Calculated properties

HSE predicts that Sb on Ga's site in zinc-blende GaP [F-43m] (charge -1, spin 1/2, about C3v symmetry, nucleus: P with 3 Ga at 2.32 to 2.35 Å and 1 Sb at 2.59 Å, 2.59 Å from the atom with the most spin, mean of 3 alike) (remark: the isotropic part lacks core polarization) has an isotropic ³¹P hyperfine coupling constant of 9.75 MHz and a b(³¹P) (A∥ = a + 2b) of 18.7 MHz.